{"formula": "MgCuZn2Se4", "sg": "I-42m", "xc": "BEEF-vdW", "enthalpy of formation [eV atom⁻¹]": -0.65}
{"formula": "SrRuGe3", "sg": "I4mm", "xc": "OFR2", "enthalpy of formation [eV atom⁻¹]": -0.42}
{"formula": "Zn6Ag2B", "sg": "Fm-3m, cubic", "xc": "HSE06", "remark": "doubtful: it includes the strain energy of another functional's geometry", "enthalpy of formation [eV atom⁻¹]": 0.21}
{"formula": "BaTiNb2O8", "sg": "C2/m, monoclinic", "xc": "MS0", "remark": "doubtful: it includes the strain energy of another functional's geometry", "enthalpy of formation [eV atom⁻¹]": -3.08}